According to RPBE, Nb solute at the Σ5(310)[001] STGB in fcc Ir (1 solute atom per 0.94 nm²) (remark: the same calculation in r2SCAN missed its lab check) has an energy change on moving the solute from a substitutional site in bulk Ir to the most stable segregation site of -0.30 eV.
According to RPBE, Mg at the Ir(111)/α-quartz SiO₂(0001) coincidence interface with O-terminated SiO₂ (Γ = 1/0.83 atoms/nm², 13:4 interface supercell, twisted by 13.9°, SiO₂ lattice strained -0.4% and -0.4%) (remark: not checked against measurements; an idealized interface, with no sites tried inside the SiO2; the partner has distorted; a lower, rearranged form isn't counted) has an energy change on moving the solute from a substitutional site in bulk Ir to the most stable segregation site of -2.57 eV.